{"compound": "orthorhombic AsCNbW", "space_group": "Pmma", "method": "SCAN", "near-Fermi-level density of states (DOS, window half-width ≈ 0.2 eV) [states/eV per atom]": 0.506}
{"compound": "trigonal C3Ge2Si4Ta", "space_group": "P3m1", "system": "at 2 GPa", "method": "DFT (r2SCAN)", "near-Fermi-level density of states (DOS, window half-width ≈ 0.2 eV) [states/eV per atom]": 0.270}
{"compound": "YCu", "space_group": "Pm-3m", "system": "at 2 GPa", "method": "DFT (LDA)", "near-Fermi-level density of states (DOS, window half-width ≈ 0.2 eV) [states/eV per atom]": 0.574, "average vF [10⁵ m/s]": 5.938}
{"compound": "Se2V", "system": "two-dimensional (2D) nanosheet", "method": "DFT (PBE)", "near-Fermi-level density of states (DOS, window half-width ≈ 0.2 eV) [states/eV per atom]": 0.496, "spin polarisation near the Fermi level [%]": -11.38, "largest atomic spin magnetic moment [μB]": 0.687}
{"compound": "trigonal PtSSe3V", "space_group": "P3m1", "method": "PBE+D3(BJ)", "near-Fermi-level density of states (DOS, window half-width ≈ 0.2 eV) [states/eV per atom]": 0.463, "spin polarisation near the Fermi level [%]": 76.40, "largest atomic spin magnetic moment [μB]": 1.387}
{"compound": "rhombohedral C5HfTa4", "space_group": "R-3m", "system": "+1% biaxial strain in the (0001) plane", "method": "DFT (PBE)", "near-Fermi-level density of states (DOS, window half-width ≈ 0.2 eV) [states/eV per atom]": 0.271}
{"compound": "tetragonal As2BaCoMn", "space_group": "I-4m2", "method": "DFT (PBE)", "remark": "doubtful", "near-Fermi-level density of states (DOS, window half-width ≈ 0.2 eV) [states/eV per atom]": 0.638, "spin polarisation near the Fermi level [%]": 22.50, "largest atomic spin magnetic moment [μB]": 2.743}
{"compound": "NbPtS2Se2", "system": "two-dimensional (2D) nanosheet", "method": "DFT (PBE)", "near-Fermi-level density of states (DOS, window half-width ≈ 0.2 eV) [states/eV per atom]": 0.507}
{"compound": "trigonal CGeSn4", "space_group": "P3m1", "method": "DFT (PBE)", "near-Fermi-level density of states (DOS, window half-width ≈ 0.2 eV) [states/eV per atom]": 0.324}
{"compound": "MoReS2Se2", "system": "two-dimensional (2D) nanosheet", "method": "MS2", "near-Fermi-level density of states (DOS, window half-width ≈ 0.2 eV) [states/eV per atom]": 0.500}
{"compound": "C15 Au2Bi", "system": "at 1.5 GPa", "method": "rVV10", "near-Fermi-level density of states (DOS, window half-width ≈ 0.2 eV) [states/eV per atom]": 0.235}
{"compound": "tetragonal ordered Sn0.5Ge0.5", "space_group": "I-4m2", "method": "DFT (PBE)", "near-Fermi-level density of states (DOS, window half-width ≈ 0.2 eV) [states/eV per atom]": 0.467, "average vF [10⁵ m/s]": 11.99}